Simulation summary

Task: estimate the rev-vdW-DF2 result for the formation of 2 H* from surface-bound H2 on the (110) facet of Mo with N(CH3)2 already adsorbed at an areal density of 4.5 nm⁻² (lateral cell area: 1.12 nm²) (remark: this method missed its lab check on clean surfaces' barriers; it may split as it lands; the layer rearranges into a higher form than its reference, and a lower one may exist; no saddle, as the path falls straight to the products).
Answer: forward barrier on the proposed reaction coordinate, measured from the adsorbed reactant 0.04 eV

Task: estimate the rev-vdW-DF2 result for the reaction Ru(acac)* → Ru* + acac* on Al-terminated RuAl(100) (acac: acetylacetonate) (remark: this method missed its lab check; no saddle, and the path may rise further; the top lies below the separated reactants or products).
Answer: forward barrier on the proposed reaction coordinate, measured from the adsorbed reactant 0.27 eV

Task: estimate the optB88-vdW//rev-vdW-DF2 result for the formation of 2 O* from surface-bound O2 on the (0001) facet of Ru with C2H5 already adsorbed at an areal density of 5.9 nm⁻² (lateral cell area: 1.02 nm²) (remark: the same calculation in rev-vdW-DF2 missed its lab check on clean surfaces' barriers; an adsorbed state may be short-lived; no saddle was found on the path).
Answer: forward barrier on the proposed reaction coordinate, measured from the adsorbed reactant 0.01 eV

Task: estimate the RPBE//rev-vdW-DF2 result for the reaction CH2C* → CH2* + C* on Si-terminated hexagonal MoSi2(10-11) (remark: no saddle was found on the path).
Answer: forward barrier on the proposed reaction coordinate, measured from the adsorbed reactant 1.60 eV